Calculated properties

the aqueous cleavage of the Y-O bond of Y(OH)F(H2O)-OY(OH)2(H2O) (a cluster model of Y2O3) by acid hydrolysis with H3O⁺, 3 further explicit waters, etchant at 1 mol/L, hydrolysis by LC-ωPBE-D3(BJ)/SMD//B3LYP-D4 (remark: this method missed its lab check; includes the metal's uptake of water; the metal may hold too few waters; forms with a further bridge, which can be much lower, were left out) => Gibbs energy of the reactant complex relative to the separated reactants (25 °C) -129.8 kJ/mol, Gibbs energy of the transition state relative to the separated reactants (Y-O breaks, 25 °C) -84.2 kJ/mol, Gibbs energy of the product complex relative to the separated reactants (25 °C) -99.7 kJ/mol
aqueous cleavage of the Si-O bond of Si(OH)3-OB(OH)3⁻ (a cluster model of borosilicate glass) by water (helped by NH3), with 3 extra explicit water molecules and 1 M etchant, via an associative route by ωB97M-V/C-PCM//B3LYP-D4 (remark: this method missed its lab check) => Gibbs energy of the reactant complex relative to the separated reactants (25 °C) 26.5 kJ/mol, Gibbs energy of the first transition state relative to the separated reactants (Si-O forms and H transfer, 25 °C) 68.1 kJ/mol, Gibbs energy of the first intermediate relative to the separated reactants (adduct, 25 °C) 60.5 kJ/mol, Gibbs energy of the second intermediate relative to the separated reactants (adduct, 25 °C) 37.6 kJ/mol, Gibbs energy of the third transition state relative to the separated reactants (Si-O breaks, 25 °C) 41.4 kJ/mol, Gibbs energy of the product complex relative to the separated reactants (25 °C) 20.4 kJ/mol
the aqueous cleavage of the Si-Si bond of SiH(OSiH3)2-SiH3 (a cluster model of silicon's native oxide) by OH⁻ with N(CH3)4⁺, 3 further explicit waters, etchant at 1 mol/L, its parts already together, associative path by ωB97M-V/SMD//B3LYP-D4 (remark: this method missed its lab check) => Gibbs energy of the reactant complex relative to the separated reactants (25 °C) 25.0 kJ/mol, Gibbs energy of the first transition state relative to the separated reactants (Si-O forms and H transfer, 25 °C) 28.9 kJ/mol, Gibbs energy of the first intermediate relative to the separated reactants (adduct, 25 °C) -12.0 kJ/mol, Gibbs energy of the second transition state relative to the separated reactants (Si-Si breaks, 25 °C) -0.8 kJ/mol, Gibbs energy of the second intermediate relative to the separated reactants (with the bond broken and a new group on the center, 25 °C) -29.0 kJ/mol, Gibbs energy of the third transition state relative to the separated reactants (H transfer, 25 °C) -27.3 kJ/mol
Si–Si bond scission in SiH3-SiH3 (Si cluster model) by aqueous NH2O⁻, with 3 extra explicit water molecules and 1 M etchant, via an associative route by PBE0-D3(BJ)/SMD//B3LYP-D4 (remark: this method missed its lab check) => Gibbs energy of the reactant complex relative to the separated reactants (25 °C) 23.2 kJ/mol, Gibbs energy of the first intermediate relative to the separated reactants (adduct, 25 °C) 11.6 kJ/mol, Gibbs energy of the second intermediate relative to the separated reactants (with the bond broken and a new group on the center, 25 °C) 52.4 kJ/mol, Gibbs energy of the third transition state relative to the separated reactants (H transfer, 25 °C) 48.6 kJ/mol, Gibbs energy of the product complex relative to the separated reactants (25 °C) -55.4 kJ/mol
aqueous H2O2–NH3 oxidation of the Ge–H bond of GeH(SiH3)2–H as a molecular model of SiGe, +3 explicit H2O, [preassociated etchant] = 1 M, one-step oxidation by PBE0-D3(BJ)/SMD//B3LYP-D4 (remark: this method missed its lab check) => Gibbs energy of the reactant complex relative to the separated reactants (25 °C) 25.3 kJ/mol, Gibbs energy of the transition state relative to the separated reactants (Ge-O forms, H-O forms, Ge-H breaks, O-O breaks and H transfer, 25 °C) 128.2 kJ/mol, Gibbs energy of the product complex relative to the separated reactants (25 °C) -326.9 kJ/mol
SiH(OSiH3)2-SiH3 as a cluster model of native oxide on Si, Si-Si bond oxidized by H2O2(aq) with NH3(aq), 3 extra waters included explicitly, relative to the preassociated etchant at 1 M, multistep oxidation path by LC-ωPBE-D3(BJ)/SMD//B3LYP-D4 (remark: this method missed its lab check) => Gibbs energy of the reactant complex relative to the separated reactants (25 °C) 34.6 kJ/mol, Gibbs energy of the intermediate relative to the separated reactants (adduct, 25 °C) 24.7 kJ/mol, Gibbs energy of the second transition state relative to the separated reactants (Si-O forms, Si-Si breaks, O-O breaks and H transfer, 25 °C) 75.8 kJ/mol, Gibbs energy of the product complex relative to the separated reactants (25 °C) -514.4 kJ/mol
Ge–N bond breaking by HF(aq) aided by H3O⁺(aq) at an oxidized germanium nitride surface (cluster model: GeF3-NH2), associative mechanism, 3 additional explicit waters, preformed etchant complex at 1 mol/L by PBE0-D3(BJ)/SMD//B3LYP-D4 (remark: this method missed its lab check) => Gibbs energy of the reactant complex relative to the separated reactants (25 °C) 22.3 kJ/mol, Gibbs energy of the first transition state relative to the separated reactants (Ge-F forms and H transfer, 25 °C) 29.0 kJ/mol, Gibbs energy of the first intermediate relative to the separated reactants (adduct, 25 °C) -4.8 kJ/mol, Gibbs energy of the second intermediate relative to the separated reactants (adduct, 25 °C) -47.7 kJ/mol, Gibbs energy of the third transition state relative to the separated reactants (Ge-O forms and H transfer, 25 °C) -38.1 kJ/mol, Gibbs energy of the third intermediate relative to the separated reactants (adduct, 25 °C) -78.4 kJ/mol
reaction in water in which peracetic acid oxidizes the Si–Si bond of SiF3–Si(OH)3 (a molecular model of silicon), 3 extra explicit H2O, [etchant] = 1 M, multistep oxidation pathway by LC-ωPBE-D3(BJ)/SMD//B3LYP-D4 (remark: this method missed its lab check) => Gibbs energy of the reactant complex relative to the separated reactants (25 °C) 13.4 kJ/mol, Gibbs energy of the first transition state relative to the separated reactants (Si-O forms and H transfer, 25 °C) 27.4 kJ/mol, Gibbs energy of the intermediate relative to the separated reactants (adduct, 25 °C) 15.7 kJ/mol, Gibbs energy of the second transition state relative to the separated reactants (Si-O forms, Si-Si breaks, O-O breaks and H transfer, 25 °C) 53.8 kJ/mol, Gibbs energy of the product complex relative to the separated reactants (25 °C) -566.1 kJ/mol
H3PO4-mediated Ga–P bond scission in the GaP model cluster Ga(OH)2(H2O)-PH2 in water, no further explicit waters, etchant at 1 mol/L, a path on which the metal first binds the new group by r2SCAN-D4/SMD//B3LYP-D4 (remark: this method missed its lab check; includes the metal's uptake of water; the metal may hold too few waters) => Gibbs energy of the reactant complex relative to the separated reactants (25 °C) -42.0 kJ/mol, Gibbs energy of the first transition state relative to the separated reactants (Ga-O forms and H transfer, 25 °C) -27.9 kJ/mol, Gibbs energy of the first intermediate relative to the separated reactants (with the bond whole and a new group other than water on the metal, 25 °C) -51.0 kJ/mol, Gibbs energy of the second transition state relative to the separated reactants (3 H transfers, 25 °C) -6.6 kJ/mol, Gibbs energy of the second intermediate relative to the separated reactants (with the bond whole and a new group other than water on the metal, 25 °C) -38.6 kJ/mol, Gibbs energy of the product complex relative to the separated reactants (25 °C) -33.1 kJ/mol
Ta–N bond-breaking reaction of TaO(OH)2-NHTaO(OH)2 (a cluster representing an oxidized tantalum nitride surface) with F⁻ in water, 3 additional explicit water molecules, 1 M etchant, pathway in which the metal first binds the incoming group by ωB97M-V/C-PCM//B3LYP-D4 (remark: this method missed its lab check; includes the metal's uptake of water; the metal may hold too few waters; forms with a further bridge, which can be much lower, were left out) => Gibbs energy of the reactant complex relative to the separated reactants (25 °C) -119.1 kJ/mol, Gibbs energy of the first transition state relative to the separated reactants (Ta-F forms, 25 °C) -124.8 kJ/mol, Gibbs energy of the intermediate relative to the separated reactants (with the bond whole and a new group other than water on the metal, 25 °C) -204.5 kJ/mol, Gibbs energy of the second transition state relative to the separated reactants (Ta-N breaks, 25 °C) -161.7 kJ/mol, Gibbs energy of the product complex relative to the separated reactants (25 °C) -232.4 kJ/mol
Ge-Ge bond scission of the native-oxide-covered Ge model cluster Ge(OGeH3)2(GeH3)-GeH3 by HF2⁻ in water, with 3 extra water molecules treated explicitly, 1 mol L⁻¹ etchant, direct pathway involving no adduct by LC-ωPBE-D3(BJ)/SMD//B3LYP-D4 (remark: this method missed its lab check) => Gibbs energy of the reactant complex relative to the separated reactants (25 °C) 24.3 kJ/mol, Gibbs energy of the first intermediate relative to the separated reactants (with the bond broken and a new group on the center, 25 °C) 125.1 kJ/mol, Gibbs energy of the second transition state relative to the separated reactants (Ge-F forms and H transfer, 25 °C) 141.1 kJ/mol, Gibbs energy of the second intermediate relative to the separated reactants (with the bond broken and a new group on the center, 25 °C) 131.0 kJ/mol, Gibbs energy of the product complex relative to the separated reactants (25 °C) 4.9 kJ/mol
Si–O cleavage reaction Si(CH3)2(OH)–OSiH3 + HF2⁻ + NH4⁺ in water (cluster model of low-κ OSG), associative mechanism, 3 additional explicit waters, preformed etchant complex at 1 mol/L by LC-ωPBE-D3(BJ)/SMD//B3LYP-D4 (remark: this method missed its lab check) => Gibbs energy of the reactant complex relative to the separated reactants (25 °C) 23.2 kJ/mol, Gibbs energy of the first transition state relative to the separated reactants (Si-F forms, 25 °C) 75.4 kJ/mol, Gibbs energy of the intermediate relative to the separated reactants (adduct, 25 °C) 67.2 kJ/mol, Gibbs energy of the product complex relative to the separated reactants (25 °C) 27.8 kJ/mol
Si-Si bond breaking by HF in the presence of H3O⁺ in water for silicon modeled as a SiH2(OH)-SiH3 cluster, associative mechanism, 3 additional explicit waters, preformed etchant complex at 1 mol/L by PBE0-D3(BJ)/SMD//B3LYP-D4 (remark: this method missed its lab check) => Gibbs energy of the reactant complex relative to the separated reactants (25 °C) 22.8 kJ/mol, Gibbs energy of the first transition state relative to the separated reactants (Si-F forms and 3 H transfers, 25 °C) 46.8 kJ/mol, Gibbs energy of the intermediate relative to the separated reactants (adduct, 25 °C) 16.2 kJ/mol, Gibbs energy of the second transition state relative to the separated reactants (Si-Si breaks and 3 H transfers, 25 °C) 106.1 kJ/mol, Gibbs energy of the product complex relative to the separated reactants (25 °C) -83.9 kJ/mol
wet H3PO4 etching of the Si–O bond in Si(CH3)2–O of the cyclic organosilicate low-k model Si(CH3)2O(SiH2O)2, aqueous, with 3 extra water molecules treated explicitly, 1 mol L⁻¹ etchant, direct pathway involving no adduct by r2SCAN-D4/SMD//B3LYP-D4 (remark: this method missed its lab check) => Gibbs energy of the reactant complex relative to the separated reactants (25 °C) 27.4 kJ/mol, Gibbs energy of the transition state relative to the separated reactants (Si-O forms, Si-O breaks and 3 H transfers, 25 °C) 93.2 kJ/mol, Gibbs energy of the product complex relative to the separated reactants (25 °C) -0.3 kJ/mol
the aqueous cleavage of the Si-Si bond of Si(OH)3-Si(SiH3)(GeH3)2 (a cluster model of SiGe) by HF2⁻, 3 further explicit waters, etchant at 1 mol/L, associative path by LC-ωPBE-D3(BJ)/SMD//B3LYP-D4 (remark: this method missed its lab check) => Gibbs energy of the reactant complex relative to the separated reactants (25 °C) 8.0 kJ/mol, Gibbs energy of the first transition state relative to the separated reactants (Si-F forms, 25 °C) 59.3 kJ/mol, Gibbs energy of the first intermediate relative to the separated reactants (adduct, 25 °C) 33.0 kJ/mol, Gibbs energy of the second transition state relative to the separated reactants (Si-Si breaks, 25 °C) 56.7 kJ/mol, Gibbs energy of the second intermediate relative to the separated reactants (with the bond broken and a new group on the center, 25 °C) 32.5 kJ/mol, Gibbs energy of the third transition state relative to the separated reactants (H transfer, 25 °C) 36.8 kJ/mol
reaction of the HF2⁻ anion with SiF3–N(CH3)2 (model compound for SiCN) that cleaves the Si–N linkage in water, with 3 extra explicit water molecules and 1 M etchant, via an associative route by ωB97M-V/C-PCM//B3LYP-D4 (remark: this method missed its lab check) => Gibbs energy of the reactant complex relative to the separated reactants (25 °C) 37.6 kJ/mol, Gibbs energy of the first transition state relative to the separated reactants (Si-F forms and H transfer, 25 °C) 38.5 kJ/mol, Gibbs energy of the first intermediate relative to the separated reactants (adduct, 25 °C) -2.3 kJ/mol, Gibbs energy of the second transition state relative to the separated reactants (2 H transfers, 25 °C) 11.2 kJ/mol, Gibbs energy of the second intermediate relative to the separated reactants (adduct, 25 °C) -44.7 kJ/mol, Gibbs energy of the third transition state relative to the separated reactants (Si-F forms, 25 °C) -29.1 kJ/mol
hydrolysis of the Si–O bond of Si(CH3)(OH)2-OSiH3 (a low-k organosilicate cluster model) in aqueous solution, no added explicit water, 1 mol L⁻¹ etchant, associative reaction path by ωB97M-V/SMD//B3LYP-D4 (remark: this method missed its lab check) => Gibbs energy of the reactant complex relative to the separated reactants (25 °C) 8.1 kJ/mol, Gibbs energy of the first transition state relative to the separated reactants (Si-O forms, 25 °C) 120.7 kJ/mol, Gibbs energy of the intermediate relative to the separated reactants (adduct, 25 °C) 115.0 kJ/mol, Gibbs energy of the second transition state relative to the separated reactants (Si-O breaks and H transfer, 25 °C) 150.6 kJ/mol, Gibbs energy of the product complex relative to the separated reactants (25 °C) 28.6 kJ/mol
H3PO4-assisted hydrolysis of the Si–Ge bond in the SiGe cluster model SiH3-GeH3 in aqueous solution, with 3 extra water molecules treated explicitly, 1 mol L⁻¹ etchant, direct pathway involving no adduct by ωB97M-V/C-PCM//B3LYP-D4 (remark: this method missed its lab check) => Gibbs energy of the reactant complex relative to the separated reactants (25 °C) 35.6 kJ/mol, Gibbs energy of the first transition state relative to the separated reactants (Si-O forms, Si-Ge breaks and H transfer, 25 °C) 127.9 kJ/mol, Gibbs energy of the intermediate relative to the separated reactants (with the bond broken and a new group on the center, 25 °C) 113.9 kJ/mol, Gibbs energy of the product complex relative to the separated reactants (25 °C) -23.7 kJ/mol
H3PO4-assisted aqueous hydrolysis of the Si-Si bond of SiF2-Si on a cage edge, in a ten-atom silicon cluster model capped with H mimicking a (100) face, with 3 extra explicit water molecules and 1 M etchant, via an associative route by PBE0-D3(BJ)/SMD//B3LYP-D4 (remark: this method missed its lab check) => Gibbs energy of the reactant complex relative to the separated reactants (25 °C) 28.5 kJ/mol, Gibbs energy of the first transition state relative to the separated reactants (Si-O forms and 2 H transfers, 25 °C) 59.3 kJ/mol, Gibbs energy of the intermediate relative to the separated reactants (adduct, 25 °C) 36.6 kJ/mol, Gibbs energy of the second transition state relative to the separated reactants (Si-Si breaks and 2 H transfers, 25 °C) 80.5 kJ/mol, Gibbs energy of the product complex relative to the separated reactants (25 °C) -51.4 kJ/mol
the aqueous cleavage of the Si-O bond of Si(OH)3-OH by H3PO4, 1 further explicit water, etchant at 1 mol/L, associative path by ωB97M-V/SMD//B3LYP-D4 (remark: this method missed its lab check) => Gibbs energy of the reactant complex relative to the separated reactants (25 °C) 10.5 kJ/mol, Gibbs energy of the first intermediate relative to the separated reactants (adduct, 25 °C) 54.3 kJ/mol, Gibbs energy of the second transition state relative to the separated reactants (H transfer, 25 °C) 56.3 kJ/mol, Gibbs energy of the second intermediate relative to the separated reactants (adduct, 25 °C) 32.4 kJ/mol, Gibbs energy of the third transition state relative to the separated reactants (Si-O breaks, 25 °C) 33.9 kJ/mol, Gibbs energy of the product complex relative to the separated reactants (25 °C) 9.7 kJ/mol
the aqueous cleavage of the Si-C bond of Si(OH)3-CF3 (a cluster model of a low-k film, as made or after a plasma) by acid hydrolysis with H3O⁺, 3 further explicit waters, etchant at 1 mol/L, associative path by ωB97M-V/C-PCM//B3LYP-D4 (remark: this method missed its lab check; probably too high, as the hydronium must stay beside the bond) => Gibbs energy of the reactant complex relative to the separated reactants (25 °C) 38.1 kJ/mol, Gibbs energy of the first transition state relative to the separated reactants (Si-O forms and H transfer, 25 °C) 113.6 kJ/mol, Gibbs energy of the intermediate relative to the separated reactants (adduct, 25 °C) 106.4 kJ/mol, Gibbs energy of the second transition state relative to the separated reactants (Si-C breaks and 2 H transfers, 25 °C) 168.8 kJ/mol, Gibbs energy of the product complex relative to the separated reactants (25 °C) -56.8 kJ/mol
OH⁻-mediated Ge–O cleavage of Ge(OH)3-OSiH3, a cluster model of oxidized SiGe, in aqueous solution, associative path, 1 extra explicit water, 1 M etchant by ωB97M-V/SMD//B3LYP-D4 (remark: this method missed its lab check; with so few waters the separated reactants lie too high, so the etchant seems too reactive) => Gibbs energy of the reactant complex relative to the separated reactants (25 °C) -27.3 kJ/mol, Gibbs energy of the first transition state relative to the separated reactants (Ge-O forms and 2 H transfers, 25 °C) 2.4 kJ/mol, Gibbs energy of the intermediate relative to the separated reactants (adduct, 25 °C) -54.4 kJ/mol, Gibbs energy of the second transition state relative to the separated reactants (Ge-O breaks, 25 °C) -21.6 kJ/mol, Gibbs energy of the product complex relative to the separated reactants (25 °C) -33.2 kJ/mol
the aqueous cleavage of the Si-H bond of SiH2(OH)-H by water, 3 further explicit waters, in pure water, associative path by ωB97M-V/C-PCM//B3LYP-D4 (remark: this method missed its lab check) => Gibbs energy of the reactant complex relative to the separated reactants (25 °C) 8.2 kJ/mol, Gibbs energy of the intermediate relative to the separated reactants (adduct, 25 °C) 101.4 kJ/mol, Gibbs energy of the second transition state relative to the separated reactants (Si-H breaks and H transfer, 25 °C) 110.3 kJ/mol, Gibbs energy of the product complex relative to the separated reactants (25 °C) -72.1 kJ/mol
HF-mediated Si–O bond scission in the SiO2 model cluster Si(OH)3-OSi(OH)3 in water, with 6 extra explicit water molecules and 1 M etchant, via an associative route by ωB97M-V/SMD//B3LYP-D4 (remark: this method missed its lab check) => Gibbs energy of the reactant complex relative to the separated reactants (25 °C) 8.0 kJ/mol, Gibbs energy of the first transition state relative to the separated reactants (Si-F forms, 25 °C) 44.5 kJ/mol, Gibbs energy of the first intermediate relative to the separated reactants (adduct, 25 °C) 25.7 kJ/mol, Gibbs energy of the second transition state relative to the separated reactants (H transfer, 25 °C) 31.1 kJ/mol, Gibbs energy of the second intermediate relative to the separated reactants (adduct, 25 °C) 30.0 kJ/mol, Gibbs energy of the third transition state relative to the separated reactants (Si-O breaks, 25 °C) 33.6 kJ/mol
germanium Ge-Ge bond oxidation (aqueous, oxidizer H2SO5, cluster model GeH2(OH)-GeH3), 3 extra waters included explicitly, relative to the preassociated etchant at 1 M, multistep oxidation path by ωB97M-V/SMD//B3LYP-D4 (remark: this method missed its lab check) => Gibbs energy of the reactant complex relative to the separated reactants (25 °C) 1.1 kJ/mol, Gibbs energy of the first transition state relative to the separated reactants (Ge-O forms, 25 °C) 21.6 kJ/mol, Gibbs energy of the first intermediate relative to the separated reactants (adduct, 25 °C) 16.2 kJ/mol, Gibbs energy of the second transition state relative to the separated reactants (H transfer, 25 °C) 19.8 kJ/mol, Gibbs energy of the second intermediate relative to the separated reactants (adduct, 25 °C) 10.3 kJ/mol, Gibbs energy of the product complex relative to the separated reactants (25 °C) -382.2 kJ/mol
aqueous reaction Sc(OH)2(H2O)-OSi(OH)3 + F⁻ (Sc–O cleavage, Sc silicate cluster model), 3 additional explicit water molecules, 1 M etchant, pathway in which the metal first binds the incoming group by ωB97M-V/C-PCM//B3LYP-D4 (remark: this method missed its lab check; includes the metal's uptake of water; the metal may hold too few waters; forms with a further bridge, which can be much lower, were left out) => Gibbs energy of the reactant complex relative to the separated reactants (25 °C) -62.0 kJ/mol, Gibbs energy of the first transition state relative to the separated reactants (Sc-F forms, 25 °C) -30.9 kJ/mol, Gibbs energy of the first intermediate relative to the separated reactants (with the bond whole and a new group other than water on the metal, 25 °C) -87.0 kJ/mol, Gibbs energy of the second transition state relative to the separated reactants (2 H transfers, 25 °C) -56.8 kJ/mol, Gibbs energy of the second intermediate relative to the separated reactants (with the bond whole and a new group other than water on the metal, 25 °C) -62.9 kJ/mol, Gibbs energy of the third transition state relative to the separated reactants (Sc-O breaks, 25 °C) -41.4 kJ/mol
Si-N bond breaking by 2 HF (aqueous, Si3N4 cluster model Si(OH)3-NHSi(OH)3), associative mechanism, 3 additional explicit waters, preformed etchant complex at 1 mol/L by LC-ωPBE-D3(BJ)/SMD//B3LYP-D4 (remark: this method missed its lab check) => Gibbs energy of the reactant complex relative to the separated reactants (25 °C) 15.7 kJ/mol, Gibbs energy of the first transition state relative to the separated reactants (Si-F forms and 2 H transfers, 25 °C) 37.8 kJ/mol, Gibbs energy of the intermediate relative to the separated reactants (adduct, 25 °C) -9.4 kJ/mol, Gibbs energy of the second transition state relative to the separated reactants (Si-N breaks, 25 °C) 7.2 kJ/mol, Gibbs energy of the product complex relative to the separated reactants (25 °C) -52.0 kJ/mol
aqueous cleavage of the Si-N bond of Si(SiH3)3-NHSiH3 (a cluster model of silicon-rich nitride) by acid hydrolysis with H3O⁺, with 3 extra explicit water molecules and 1 M etchant, via an associative route by ωB97M-V/C-PCM//B3LYP-D4 (remark: this method missed its lab check) => Gibbs energy of the reactant complex relative to the separated reactants (25 °C) 21.6 kJ/mol, Gibbs energy of the intermediate relative to the separated reactants (adduct, 25 °C) 28.8 kJ/mol, Gibbs energy of the product complex relative to the separated reactants (25 °C) -23.3 kJ/mol
HCl-mediated Cd–S bond scission in the CdS model cluster Cd(OH)(H2O)2-SH in water, explicit solvation by 3 extra waters, 1 molar etchant in preassociated form, bond from metal to entering group formed first by ωB97M-V/C-PCM//B3LYP-D4 (remark: this method missed its lab check; includes the metal's uptake of water; the metal may hold too few waters) => Gibbs energy of the reactant complex relative to the separated reactants (25 °C) -90.6 kJ/mol, Gibbs energy of the first transition state relative to the separated reactants (Cd-Cl forms, 25 °C) -88.1 kJ/mol, Gibbs energy of the intermediate relative to the separated reactants (with the bond whole and a new group other than water on the metal, 25 °C) -101.4 kJ/mol, Gibbs energy of the second transition state relative to the separated reactants (Cd-S breaks, 25 °C) -47.3 kJ/mol, Gibbs energy of the product complex relative to the separated reactants (25 °C) -50.1 kJ/mol
Si-C bond cleavage of the SiF3-CH2Cl cluster by molecular HF in aqueous solution (pristine or plasma-exposed low-k film model), with 3 extra explicit water molecules and 1 M etchant, via an associative route by ωB97M-V/C-PCM//B3LYP-D4 (remark: this method missed its lab check) => Gibbs energy of the reactant complex relative to the separated reactants (25 °C) 33.9 kJ/mol, Gibbs energy of the first transition state relative to the separated reactants (Si-F forms, Si-O forms and H transfer, 25 °C) 64.1 kJ/mol, Gibbs energy of the intermediate relative to the separated reactants (adduct, 25 °C) 39.2 kJ/mol, Gibbs energy of the second transition state relative to the separated reactants (Si-C breaks and H transfer, 25 °C) 137.3 kJ/mol, Gibbs energy of the product complex relative to the separated reactants (25 °C) -82.2 kJ/mol
H3PO4-mediated Ga–N bond scission in the GaN model cluster Ga(NH2)2(NH3)-NHGa(NH2)2(NH3) in water, 3 additional explicit water molecules, 1 M etchant, pathway in which the metal first binds the incoming group by ωB97M-V/SMD//B3LYP-D4 (remark: this method missed its lab check; includes the metal's uptake of water; the metal may hold too few waters; forms with a further bridge, which can be much lower, were left out) => Gibbs energy of the reactant complex relative to the separated reactants (25 °C) -250.8 kJ/mol, Gibbs energy of the first transition state relative to the separated reactants (Ga-O forms, 25 °C) -235.2 kJ/mol, Gibbs energy of the intermediate relative to the separated reactants (with the bond whole and a new group other than water on the metal, 25 °C) -279.9 kJ/mol, Gibbs energy of the second transition state relative to the separated reactants (Ga-N breaks, 25 °C) -237.9 kJ/mol, Gibbs energy of the product complex relative to the separated reactants (25 °C) -279.0 kJ/mol
aqueous-phase oxidation of SiH2(GeH3)-GeH3 (a cluster representing SiGe) at the Si-Ge bond by the HO2⁻ ion, no extra waters treated explicitly, 1 molar etchant, oxidation in multiple steps by PBE0-D3(BJ)/SMD//B3LYP-D4 (remark: this method missed its lab check; with so few waters the separated reactants lie too high, so the etchant seems too reactive) => Gibbs energy of the reactant complex relative to the separated reactants (25 °C) 23.8 kJ/mol, Gibbs energy of the intermediate relative to the separated reactants (adduct, 25 °C) -15.8 kJ/mol, Gibbs energy of the second transition state relative to the separated reactants (Ge-O forms, Si-Ge breaks and O-O breaks, 25 °C) 5.1 kJ/mol, Gibbs energy of the product complex relative to the separated reactants (25 °C) -412.2 kJ/mol